First-principles data

compound; symmetry; case; functional; electron affinity (EA) [eV]
BaAg2GeS4(001) surface; I222, orthorhombic; 11.9 Å film; HSE12; 3.23